Computed values

Crystal, Symmetry, System, Theory, Remark, Result
(101) surface of α-cristobalite SiO₂ with 4.9 Q³ silanols/nm², -, "band of the bend of OH bonded to Si (mixed with the Si-O stretch of OH bonded to Si; motion of the slab's own bonds; the higher in wavenumber of 2 such; one mode per cell) at the reacting site after the step O-SiMe3* + [AlMe2(OiPr)]2 → O-Al2Me3(OiPr)2* + SiMe4 (earlier: SiMe3(NMe2) binds at O-H and loses NMe2 as HNMe2), slab model with a cell area of 1.6 nm²", PBEsol, such values missed their lab check in r2SCAN+rVV10; the product may have lower forms, vibrational frequency in the harmonic approximation 950 1/cm
monoclinic HfO2, P21/c, "La on Hf's site next to Ta on Hf's site, charge +1, spin 1/2, about C1 symmetry, nucleus: O with 1 O at 2.09 Å and 4 Hf at 2.21 to 2.49 Å, 2.09 Å from the atom with the most spin", PBEsol on HSE06 geometries, -, ¹⁷O hyperfine coupling (Axx + Ayy + Azz)/3 -52.5 MHz; anisotropic ¹⁷O hyperfine coupling constant b (A∥ = a + 2b) -63.9 MHz; CQ(¹⁷O) -5.71 MHz; net unpaired spin inside the atomic Voronoi polyhedron 0.406 electrons
ordered Hf₀.₅Zr₀.₅O₂, Pc, "fluorine–lanthanum complex (F_O–La_Zr), polar orthorhombic phase, Hf and Zr in alternate (001) planes, charge +1, spin 1/2, on the O site with 2 Hf and 1 Zr at a mean 2.11 Å, about C1 symmetry, nucleus: F with 2 Hf at 2.11 to 2.19 Å and 1 La at 2.47 Å, part of the defect, 3.42 Å from the atom with the most spin", HSE06, "a lower, rearranged state exists; in a test radical the isotropic part was over 25% off the all-electron value", principal fluorine-19 hyperfine coupling closest to zero -0.64 MHz; middle-magnitude ¹⁹F HFC tensor principal component -1.53 MHz; ¹⁹F hyperfine A-tensor eigenvalue with the largest absolute value 2.79 MHz; core-polarisation correction to a_iso(¹⁹F) -0.07 MHz
hydrogen-covered germanium (001) 2×1 surface, -, "neutral S atom on Ge's site, 1.28 nm² simulation cell", r2SCAN+rVV10, includes a rearrangement of the surface, "mean bond distance from S in the top atomic layer to neighbouring host atoms 2.45 Å; d̄(S–host), third layer, inter-row site 2.39 Å; d̄(S–host), third layer, under-row site 2.38 Å"